TiGe2, (010) film, about 11 Å thick, with Al for the outermost Ge
functional: PBEsol
workfunction: 4.48 eV

ZnCl2 (space group R-3m), sheet, 2 layers
functional: PBE+D3(BJ)
mean nearest-neighbour distance: 2.470 Å
vertical distance between the top and bottom atoms: 8.623 Å
average spacing between neighboring layers: 5.864 Å

Sc₃Al₂N₅ (space group I4/mmm), (110) face, 8.7 Å thick film
functional: PBEsol
electron affinity: 2.81 eV

In₂TeSe, (110)-oriented film, approx. thickness: 9 Å, orientation: {100} (parent cubic basis), substitution: Sc for outermost In
functional: PBE
remark: doubtful: the k-mesh, or the interpolation on it, may be too coarse
density of states within about 0.2 eV of the Fermi energy: 0.594 states/eV per atom

platinum disulfide (PtS₂) (space group P-3m1), 2D form, thickness of 2 layers
functional: optB88-vdW
average electron effective mass: 0.37 m_0

zirconium silicate (ZrSiO₄) (space group C2)
functional: PET-OMat-S (machine-learned potential)
modulus of rigidity (Hill average): 28.48 GPa
Hill-averaged Young's modulus: 73.43 GPa
ν_VRH: 0.289
polycrystalline longitudinal sound velocity: 5.641 km/s
transverse sound velocity v_t of the polycrystalline aggregate: 3.071 km/s
Debye temperature derived from elastic moduli: 398.2 K
experiment: ZrSiO4 (metamict zircon): transverse speed of sound = 4.086 km/s (298 K, metamict, Hill average of single-crystal constants, ultrasonic pulse); ZrSiO4 (zircon, I41/amd): shear modulus = 108.92 GPa (single crystal, 298 K, Hill average from single-crystal elastic constants, ultrasonic pulse), Young's modulus = 230 GPa (298 K), Poisson's ratio = 0.25 (298 K), Debye temperature = 725 K (derived from elastic constants); ZrSiO4 (zircon, metamict): longitudinal speed of sound = 8.308 km/s (single crystal, 298 K, metamict (radiation-damaged), Hill average from single-crystal elastic constants, ultrasonic pulse)

ε-dititanium nitride (space group P4₂/mnm), (001) face, 6.0 Å thick film
functional: PET-OMAD-S (machine-learned potential)
surface energy σ: 2.72 J m⁻²

MnP-type PtGe (space group Pnma)
functional: PBE
density of states within about 0.2 eV of the Fermi energy: 0.247 states/eV per atom

InAlPSb (space group R3m), (11-20) surface, 10.7 Å film
functional: PET-OMat-S (machine-learned potential)
surface energy σ: 0.52 J m⁻²

AgAuSn (space group I4mm), (100) face, 9.2 Å thick film
functional: PBEsol
mean nearest-neighbour distance: 2.802 Å
slab thickness between the outermost nuclei: 7.243 Å
shortest interatomic distance d_min: 2.754 Å

epsilon-FeSi-type nickel monosilicide, (001) face, 8.9 Å thick film
functional: r²SCAN
density of states within about 0.2 eV of the Fermi energy: 0.287 states/eV per atom

zinc germanium nitride (ZnGeN₂) (space group R-3m), (10-10) face, 5.1 Å thick film
functional: LDA
workfunction: 5.50 eV

Ga₂SiTe (space group P3m1), (11-20) face, 8.3 Å thick film
functional: PBEsol
calculated bandgap: 0.87 eV

Y₂ScInN₄ (space group R3m), (11-20) face, 8.4 Å thick film
functional: PBEsol
electron affinity: 2.65 eV

ilmenite-type magnesium titanate, (0001) face, 18.5 Å thick film
functional: LDA
electron affinity: 2.48 eV

Sn₂GeSiC₂N₈ (space group Pm)
functional: PBE
cell volume per atom: 11.4 Å³/atom

ScGaN₂ (space group P3m1), (11-20) face, 8.5 Å thick film
functional: PBE
calculated direct gap E_g,dir: 1.794 eV

Sc₃In₂N₅ (space group C2/m)
functional: r²SCAN
remark: without LO-TO splitting
highest Γ-point phonon frequency: 594 1/cm

magnesium telluride (MgTe) (space group F-43m), Bi(Te) defect, 1 of 16 replaced
functional: PBE
a: 6.525 Å
⟨d_NN⟩ (dopant site, 4-fold coordination): 2.890 Å
change in average atomic volume: 0.782 %

distrontium silicide (Sr₂Si) (space group Pnma), (010) face, 10.2 Å thick film
functional: PBEsol
ionization potential: 2.67 eV

TiPtSe₃Te, As(Te) defect in a sheet, 1 of 6 replaced
functional: PET-MAD-S 1.6 (machine-learned potential)
substitutional energy: 0.79 eV

Ba2GaVO6 (space group Fm-3m)
functional: PBEsol
formation energy per atom: -2.58 eV atom⁻¹

RuAl, (110) film, about 8 Å thick
functional: r²SCAN
workfunction: 4.73 eV

hexagonal close-packed nickel, (0001) face, 4.1 Å thick film
functional: PBE
mean nearest-neighbour distance: 2.444 Å
slab thickness between the outermost nuclei: 1.980 Å
shortest interatomic distance d_min: 2.444 Å

TiMo (space group P2₁/m), (001) face, 15.2 Å thick film
functional: PBE
density of states within about 0.2 eV of the Fermi energy: 1.299 states/eV per atom

cadmium stannate (Cd₂SnO₄) (space group Pbam), neutral Cd(Sn) defect, calculated in a cell of 28 atoms
functional: LDA
remark: doubtful: a missing or small moment may come from starting with too little spin, or none
total spin magnetic moment of the cell: 0.000 Bohr magnetons
maximum spin magnetic moment on a single atom: 0.000 Bohr magnetons

Hg₃Zn₃TeSe₅ (space group P31m)
functional: PET-MAD-S 1.6 (machine-learned potential)
B_0: 50 GPa

Co₂Ni₂Cu (space group Immm), (001) face, 6.2 Å thick film
functional: PBEsol
density of states within about 0.2 eV of the Fermi energy: 1.273 states/eV per atom
spin polarization near E_F: -76.49 %
maximum spin magnetic moment on a single atom: 1.853 Bohr magnetons

NbV₂SnO₈ (space group Immm)
functional: r²SCAN
formation energy per atom: -2.52 eV atom⁻¹

MgZnO₂ (space group Pmc2₁), (010) face, 22.4 Å thick film
functional: PBEsol+D3(BJ)
calculated bandgap: 1.62 eV
experiment: Mg0.5Zn0.5O (alloy): band gap = 4.5 eV (film)

Fe3Si (space group Fm-3m), (110) surface, 5.9 Å film
functional: PBE
density of states within about 0.2 eV of the Fermi energy: 0.907 states/eV per atom
spin polarization near E_F: -39.46 %
maximum spin magnetic moment on a single atom: 2.632 Bohr magnetons

InGaSbAs (space group R3m)
functional: r²SCAN
a: 4.327 Å
unit-cell parameter c: 21.42 Å